## V_O–H pair near the monoclinic HfO₂(001)/amorphous SiO₂ heterointerface, 0.6 Å from interface 1 on the amorphous SiO₂ side
DFT-r2SCAN results
remark: one site in one model; a metastable level in HSE06; its rebonding leaves an atom further out short of a bond; the same calculation in HSE06 missed its lab check
E_t − E_V (0/-1, m-HfO₂): 3.75 eV